r²SCAN predicts that tetragonal Y₂Cu₂B₂CN (P4mm) has an interband imaginary permittivity ε″ at 0.5 eV of 39, an interband imaginary permittivity ε″ at 0.75 eV of 23, an interband imaginary permittivity ε″ at 1 eV of 20, an interband imaginary permittivity ε″ at 1.25 eV of 23, an interband imaginary permittivity ε″ at 1.5 eV of 21 and an interband imaginary permittivity ε″ at 2 eV of 11.

r²SCAN gives YbNiAl2 (Cmcm) an interband imaginary permittivity ε″ at 3 eV of 14 and an interband imaginary permittivity ε″ at 5 eV of 6.7.

r²SCAN+rVV10 predicts that monoclinic PtIr₂Te₆ (C2/m) has an interband imaginary permittivity ε″ at 3 eV of 17 and an interband imaginary permittivity ε″ at 5 eV of 8.1.

r²SCAN gives Y2Pt9Sb (P4/mmm) an interband imaginary permittivity ε″ at 0.5 eV of 34, an interband imaginary permittivity ε″ at 0.75 eV of 34, an interband imaginary permittivity ε″ at 1 eV of 34, an interband imaginary permittivity ε″ at 1.25 eV of 29, an interband imaginary permittivity ε″ at 1.5 eV of 28 and an interband imaginary permittivity ε″ at 2 eV of 25.